Formula; System; Functional; Remark; Result
isolated slab with 7 metal-atom layers built from bulk non-polar Pbcn ZrO2 in the (101) orientation; bare slab, Miller indices for a 5.0 × 5.6 × 5.2 Å cell; r2SCAN+rVV10; "not checked against measurements; the Pbcn crystal isn't quite a minimum; the k-mesh can miss a band edge"; "IP (surface with the higher vacuum level) 6.54 eV; E_vac − E_VBM at the surface with the lower E_vac 5.94 eV; electron affinity (EA) at the higher-vacuum-level face 2.76 eV; electron affinity of the surface with the lower vacuum level 2.16 eV; calculated band gap (counting any surface states) 3.78 eV"
free-standing HfO2 slab (parent phase: polar orthorhombic Pca21, orientation: (001), cation layers: 2); after in-plane cell relaxation, using pre-relaxation areas, no surface passivation, c as polar axis, P+ and P− faces as cut; r2SCAN+rVV10; "not checked against measurements; the film left that phase as it relaxed, and what it became depends on the search; the k-mesh can miss a band edge"; "ionisation potential at the positive polar surface 8.75 eV; IP on the negative side of the polarization 8.75 eV; electron affinity (EA) on the face with positive polarisation charge 3.15 eV; electron affinity χ of the negatively poled surface 3.15 eV; calculated band gap (counting any surface states) 5.61 eV"
free-standing Hf0.5Zr0.5O2 slab (parent phase: polar orthorhombic Pca21, orientation: (101), cation layers: 3); adsorbate-free, polar axis c, Hf and Zr ordered in alternate layers, +/− faces defined by the as-cleaved polarization; HSE06 on r2SCAN+rVV10 geometries; "not checked against measurements; the film left that phase as it relaxed, and what it became depends on the search; the k-mesh can miss a band edge"; "ionisation potential at the positive polar surface 7.82 eV; IP on the negative side of the polarization 7.74 eV; electron affinity (EA) on the face with positive polarisation charge 2.86 eV; electron affinity χ of the negatively poled surface 2.78 eV; calculated band gap (counting any surface states) 4.96 eV"